DFT results

* Ti0.79Ta0.21O2.1 glass: r2SCAN+rVV10 (remark: a learned potential made the glass) minimum thermal conductivity at 300 K (Cahill-Pohl model) 1.1 W m-1 K-1, high-temperature minimum thermal conductivity (Cahill model) 1.3 W m-1 K-1, longitudinal sound speed c_L 5.70 km s⁻¹, transverse elastic wave velocity 3.00 km s⁻¹